## adsorbed O₂ on Ru(0001) with preadsorbed CH₂CHCHCH₂ at 2.0 per nm², supercell area of 1.02 nm²
rev-vdW-DF2 results
remark: this method missed its lab check on clean surfaces; an adsorbed state may be short-lived
adsorption energy (negative if bound): -2.29 eV

## Σ11 (441)/(-2-25)[1-10] asymmetric tilt grain boundary in diamond-cubic Si
DFT-r2SCAN results
shortest Si-Si distance: 2.29 Å

## indium gallium zinc oxide (InGaZnO₄) (P2/m, no. 10), Li–H defect pair (Li_Zn–Hᵢ), ordered cation sublattice, most stable configuration taken separately for each charge state
DFT-HSE06 results
remark: the supercell may bias an open shell's anisotropy; not checked against measurements
change in formation energy at a hydrostatic volume change of -1.5% (charge +1, Fermi level at the valence band top): 48 meV
change in formation energy at a hydrostatic volume change of +1.5% (charge +1, Fermi level at the valence band top): -57 meV
change in formation energy at -2% biaxial strain in the (001) plane (charge +1, Fermi level at the valence band top): -123 meV
change in formation energy at +2% biaxial strain in the (001) plane (charge +1, Fermi level at the valence band top): 104 meV
change in formation energy at -1% strain under uniaxial stress along [100] (charge +1, Fermi level at the valence band top): -14 meV
change in formation energy at +1% strain under uniaxial stress along [100] (charge +1, Fermi level at the valence band top): 11 meV

## alpha-quartz SiO₂ (P3₂21, no. 154), Ga substitutional on Si, charge 0, spin 1/2, about C1 symmetry, nucleus: Ga with 4 O at 1.76 to 2.00 Å, part of the defect, 2.0 Å from the atom with the most spin
PBEsol on HSE06 geometries results
remark: HSE06, which gave the structure, may spread the hole too far
quadrupole coupling eQVzz/h of ⁶⁹Ga: 54.8 MHz
net spin on the atom (in its Voronoi cell): -0.008 electrons

## the gas-phase dissociative ionization e⁻ + AlH2(NMe2) → AlH2 + NMe2⁺ + 2 e⁻
r2SCAN-D4//ωB97X-D3(BJ) results
remark: not checked against measurements; a ground state's spin is unsure; the ion is taken intact, though it has a lower isomer
thermochemical threshold energy at 0 K: 12.38 eV

## SiH₃F* dissociation to SiH₂F* + H* at the (111) surface of molybdenum
optB88-vdW//rev-vdW-DF2 results
remark: not checked against measurements
reaction energy (each species adsorbed separately): -1.43 eV

## vacuum-separated HfO₂ (101) slab containing 10 cation planes and constructed from the non-centrosymmetric orthorhombic structure (space group Pca2_1), polar c axis, bare surfaces
r2SCAN+rVV10 results
remark: the same calculation in HSE06 missed its lab check; it may have no barrier to the lower form; only metastable; the k-mesh can miss a band edge
ionisation energy (from the bulk band edge, polarization's positive face): 4.91 eV
ionisation energy (from the bulk band edge, polarization's negative face): 8.47 eV

## gaseous dichlorodimethylsilane (SiMe2Cl2), Cl atom (bonded to Si; one of 2 alike), free molecule
r2SCAN ΔSCF on r2SCAN+rVV10 geometries results
core-level Cl 2p3/2 binding energy (from the vacuum level, calibrated to one measured line): 205.82 eV
core-level Cl 2p3/2 binding-energy shift (relative to Cl bonded to H in gaseous HCl): -1.57 eV
initial-state part of the Cl 2p3/2 shift (relative to Cl bonded to H in gaseous HCl): -0.47 eV
final-state (screening) part of the Cl 2p3/2 shift (relative to Cl bonded to H in gaseous HCl): -1.10 eV

## α-AlF3 (R-3c), Zn on Al's site, with the pure elements as reservoirs
DFT-HSE06 results
remark: a lower state may be missing; not checked against measurements
formation energy with Fermi level in mid gap: 5.77 eV
most stable charge with Fermi level in mid gap: -1 e
formation energy with Fermi level at valence band top (charge +1): 8.77 eV
formation energy with Fermi level at valence band top (charge 0): 9.22 eV
formation energy with Fermi level at valence band top (charge -1): 11.04 eV

## ZnF₂ adsorbate on Ir(111)
rev-vdW-DF2 results
shortest bond from adsorbate Zn to surface Ir: 2.62 Å
shortest bond from adsorbate F to surface Ir: 2.06 Å
longest Zn-F bond length within the adsorbate: 2.12 Å

## amorphous mixed oxide of indium, gallium and zinc in the atomic proportions 1:1:4, O atom (bonded to 1 In, 1 Ga and 1 Zn at 1.82 to 2.08 Å), quenched structure 4, no defects
r2SCAN with semicore states results
remark: such values missed their lab check; a learned potential made the glass
quadrupole coupling C_Q of ¹⁷O: 5.11 MHz

## fcc copper (110) with a clean, smooth surface, primitive surface mesh
DFT-r2SCAN results
relaxation of the top interlayer spacing (negative if it contracts): -10.4 %

## amorphous Al₂O₃ surface bearing 7.2 OH groups per nm², reaction MoCl5 → MoCl4* + Cl* at a full inhibitor layer of benzenethiol (bound by PhSH + OH* → C6H5S* + H2O; 2.7 per nm²), less one molecule per cell,, surface cell area 1.11 nm², p = 10 Pa
transition-state theory on r2SCAN+rVV10 results
remark: not checked against measurements; one patch of a glass that a learned potential made; the product can fall back, so it assumes a further step that takes 1 s; the slab has a lower form; with estimated vibrations
log10 of the net rate per site in s⁻¹, ignoring competing reactions (250 °C): -3.4
log10 of the net rate per site in s⁻¹, ignoring competing reactions (400 °C): -5.5
log10 of the net rate per site in s⁻¹, ignoring competing reactions (550 °C): -7.0

## gaseous HCS, name: thioformyl radical
ωB97X-D3(BJ) results
Hirshfeld charge on the C atom: -0.10 e
Hirshfeld charge on the S atom: 0.01 e
Hirshfeld charge on the H atom: 0.08 e
Hirshfeld spin population on the C atom: 0.56
Hirshfeld spin population on the S atom: 0.37
Hirshfeld spin population on the H atom: 0.07

## Ti at the Σ5 (210)[001] symmetric tilt grain boundary in fcc Rh, one solute atom per 0.81 nm²
RPBE results
remark: only its sign in r2SCAN was checked against measurements
Rice-Wang change in the work of separation per solute atom (negative if embrittling) (solute at its most stable site on either fracture surface): -0.20 eV

## amorphous Si₃N₄ with surface densities of 4.3 NH₂ and 4.3 NH per nm², reaction [C5H7O2]* + Ru(EtCp)2 → EtCp* + [C5H7O2]Ru(EtCp) (Ru(EtCp)2 = bis(ethylcyclopentadienyl)ruthenium) at a full inhibitor layer of acetylacetone (enol) (bound by Hacac + NH2* → C5H7O2* + NH3; 3.4 per nm²), less one molecule per cell,, surface cell area 1.16 nm², p = 10 Pa
transition-state theory on HSE06-D3(BJ)//r2SCAN+rVV10 results
remark: not checked against measurements; from a constrained structure, not a true saddle; its edge-sharing tetrahedra may be unusually reactive; one patch of a glass that a learned potential made; the slab has a lower form; with estimated vibrations
log10 of the rate constant of the reaction from the adsorbed state in s⁻¹ (250 °C): -53.6

## 4H-SiC (P63mc), Sc on Si's site, 4H polytype, quasi-cubic (k) Si site, charge -1, no free-carrier scattering, averaged over directions
PBEsol (partly with r2SCAN force constants) + T-matrix and Boltzmann transport results
remark: the same calculation in r2SCAN missed its lab check on dopants that give free carriers; the defect's scattering is probably a little low; from a small supercell, whose images affect the defect strongly
threshold defect concentration (lowering the lattice thermal conductivity at 300 K by 10%): 3.5e+18 cm⁻³
threshold defect concentration (lowering the lattice thermal conductivity at 300 K by 50%): 8.2e+19 cm⁻³

## the gas-phase ligand exchange MoOCl3 + SiH(CH3)3 → MoH(O)Cl2 + SiCl(CH3)3
transition-state theory with Eckart tunneling on ωB97M-V//ωB97X-D3(BJ) results
remark: not checked against measurements
log10 of the reaction probability per collision (100 °C, high-pressure limit): -9.0
log10 of the reaction probability per collision (200 °C, high-pressure limit): -8.4
log10 of the reaction probability per collision (300 °C, high-pressure limit): -8.1
log10 of the reaction probability per collision (400 °C, high-pressure limit): -7.8

## Mo(N(CH3)2)3N adsorbed on Mo/N-terminated β-Mo2N(001)
rev-vdW-DF2 results
remark: this method missed its lab check
formation energy (against Mo(s), CH4(g), NH3(g) and H2(g)): 2.49 eV

## HNMe2 adsorbed on bare bixbyite Y2O3(111), molecular adsorption, coverage 0.52 nm⁻²
r2SCAN+rVV10 results
shortest bond from adsorbate N to surface Y: 2.56 Å
largest change in C-N bond length on adsorption: 0.011 Å

## formation of CH₃CHCH₃* and an adsorbed hydrogen atom from CH₃CH₂CH₃* on silicon-terminated C49-type TiSi₂(021) (Miller indices for a < c < b)
r2SCAN+rVV10//rev-vdW-DF2 results
remark: the same calculation in rev-vdW-DF2 missed its lab check
activation barrier from the adsorbed reactant: 1.40 eV
energy of the transition state relative to the gas-phase reactant: 1.12 eV

## fluorine–scandium neutral-atom pair in isolation, zero of energy at infinitely separated atoms, lowest electronic state obtained
scalar-relativistic MP2 results
remark: not checked against measurements
interaction energy (0.9 Å apart): 47.74 eV
interaction energy (1 Å apart): 28.15 eV
interaction energy (1.1 Å apart): 15.48 eV
interaction energy (1.2 Å apart): 6.876 eV
interaction energy (1.3 Å apart): 1.123 eV
interaction energy (1.4 Å apart): -2.534 eV

## the aqueous cleavage of the Si-H bond of Si(GeH3)2F-H (a cluster model of SiGe) by HF2⁻, 3 further explicit waters, etchant at 1 mol/L, an alternative to the lowest path found, associative path
r2SCAN-D4/SMD//B3LYP-D4 results
remark: this method missed its lab check; rough, as a constrained structure stands in for a saddle
Gibbs energy barrier at 25 °C (largest rise from the reactants or any minimum reached first): 47.0 kJ/mol